Calculated properties

hexagonal terbium indate (TbInO3) (P6_3cm)
functional: DFT (r2SCAN)
remark: signs depend on the cell's orientation
electro-optic coefficient r33: -1.20 pm/V
electro-optic coefficient r51: 0.73 pm/V
electro-optic coefficient r13: 0.20 pm/V

Ni3Pt (I4/mmm)
functional: DFT (r2SCAN)
average linear thermal expansion coefficient at 300 K: 11.2 ppm/°C
average linear CTE (300–1000 K): 11.9 ppm/°C
fully quasi-harmonic thermal expansion coefficient at 300 K: 12.0 ppm/°C
electronic thermal expansion coefficient αel: 0.1 ppm/°C
Gruneisen constant at 300 K: 2.18
(∂P/∂T)_V at 300 K: 7.3 MPa/K

cubic Mg3SbN (Pm-3m), absolute temperature 600 K
functional: DFT (r2SCAN)
frequency ω at which the normalized cumulative κL reaches 50%: 86 cm^-1
frequency ω at which the normalized cumulative κL reaches 90%: 286 cm^-1

monoclinic Ba2ZnBiAs (barium zinc bismuth arsenide) (P2_1/m)
functional: r2SCAN+rVV10
centroid of the Ba-projected phonon DOS: 78 cm^-1
centroid of the Zn-projected phonon DOS: 131 cm^-1
centroid of the Bi-projected phonon DOS: 65 cm^-1
centroid of the As-projected phonon DOS: 139 cm^-1

3R-WSe2 (R3m), electrons
functional: HSE06 with spin–orbit coupling
Seebeck coefficient at 600 K and a carrier concentration of 1e+18 cm⁻³: -600 μV K⁻¹
Seebeck coefficient at 600 K and a carrier concentration of 1e+19 cm⁻³: -403 μV K⁻¹
Seebeck coefficient at 600 K and a carrier concentration of 1e+20 cm⁻³: -221 μV K⁻¹
Seebeck coefficient at 600 K and a carrier concentration of 1e+21 cm⁻³: -114 μV K⁻¹

rhombohedral IrTe6Cl3 (R-3c), absolute temperature 300 K
functional: r2SCAN+rVV10
frequency ω at which the normalized cumulative κL reaches 50%: 29 cm^-1
frequency ω at which the normalized cumulative κL reaches 90%: 86 cm^-1

rhombohedral Bi2TeS2 (R3m), absolute temperature 300 K
functional: r2SCAN+rVV10
third-order anharmonic force in classically sampled thermal configurations as a percent of the harmonic force: 19
100 × τ_4ph⁻¹/τ_total⁻¹ for heat-carrying modes: 8
coherences' conductivity κC as a percentage of total lattice thermal conductivity: 10

tetragonal praseodymium oxytelluride (Pr2O2Te) (I4/mmm), absolute temperature 600 K
functional: DFT (r2SCAN)
frequency at which the normalised accumulated lattice thermal conductivity for 100 nm crystallites reaches 50%: 84 cm^-1
frequency at which the normalised accumulated lattice thermal conductivity for 100 nm crystallites reaches 90%: 397 cm^-1

MgCd2Te3 (Cc), holes
functional: HSE06 with spin–orbit coupling
maximum PF/τ at 300 K: 6.6 ×10¹⁰ W/(m K² s)
maximum PF/τ at 600 K: 18 ×10¹⁰ W/(m K² s)
maximum PF/τ at 900 K: 31 ×10¹⁰ W/(m K² s)

monoclinic BaMo2(P2O7)2 (C2/c), absolute temperature 300 K
functional: r2SCAN+U
lattice contribution to the thermal conductivity parallel to a: 1.7 W/m·K
lattice thermal conductivity along the b axis: 1.0 W/m·K
κph ∥ c: 1.6 W/m·K

triclinic MgGaAlTe2Se2 (P1), absolute temperature 600 K
functional: r2SCAN+rVV10
frequency ω at which the normalized cumulative κL reaches 50%: 35 cm^-1
frequency ω at which the normalized cumulative κL reaches 90%: 78 cm^-1

triclinic SrAl2(P2O7)2 (P-1)
functional: DFT (r2SCAN)
electronic dielectric constant: 2.64
ionic contribution to the dielectric constant: 6.21
refractive index: 1.63
Δn: 0.030
optical reflectivity at photon energies below Eg: 0.057
electronic polarisability: 20.2 Å³ per formula unit

tetragonal YRu2Si2 (yttrium ruthenium silicide) (I4/mmm)
functional: DFT (r2SCAN)
critical temperature Tc (Coulomb pseudopotential μ* = 0.10): 0.00 K
critical temperature Tc (Coulomb pseudopotential μ* = 0.16): 0.00 K

tetragonal ordered Mg0.6Hg0.4Se (I-4m2)
functional: r2SCAN with spin–orbit coupling
remark: The undoped crystal's own electrons and holes change the coefficient by 10 μV/K or more up to 10¹⁸ per cm³ at 900 K, and the second set's often at heavier doping and lower temperature too. Those values hang on the gap, and on giving electrons and holes the same relaxation time. r2SCAN usually makes a gap too narrow. HSE06 gives these bands a gap of 1.35 eV
σ/τ at zero doping and T = 600 K: 0.00051 ×10¹⁸ per Ω m s
σ/τ at zero doping and T = 900 K: 0.018 ×10¹⁸ per Ω m s

orthorhombic Ca3BiSb (calcium bismuth antimonide) (Pmmn), p-type conduction
functional: r2SCAN with spin–orbit coupling
remark: The undoped crystal's own electrons and holes change the coefficient by 10 μV/K or more up to 10¹⁸ per cm³ at 600 K and up to 10¹⁹ at 900 K, and the second set's often at heavier doping and lower temperature too. Those values hang on the gap, and on giving electrons and holes the same relaxation time. r2SCAN usually makes a gap too narrow. HSE06 gives these bands a gap of 0.82 eV
Seebeck coefficient at 600 K and a carrier concentration of 1e+18 cm⁻³: 485 μV K⁻¹
Seebeck coefficient at 600 K and a carrier concentration of 1e+19 cm⁻³: 302 μV K⁻¹
Seebeck coefficient at 600 K and a carrier concentration of 1e+20 cm⁻³: 135 μV K⁻¹
Seebeck coefficient at 600 K and a carrier concentration of 1e+21 cm⁻³: 42 μV K⁻¹

BaSi2O5 (Pnma), holes
functional: HSE06 with spin–orbit coupling
remark: The holes are so heavy that they may hop rather than move in bands, which the calculation assumes
Seebeck coefficient at 900 K and a carrier concentration of 1e+18 cm⁻³: 869 μV K⁻¹
Seebeck coefficient at 900 K and a carrier concentration of 1e+19 cm⁻³: 671 μV K⁻¹
Seebeck coefficient at 900 K and a carrier concentration of 1e+20 cm⁻³: 473 μV K⁻¹
Seebeck coefficient at 900 K and a carrier concentration of 1e+21 cm⁻³: 276 μV K⁻¹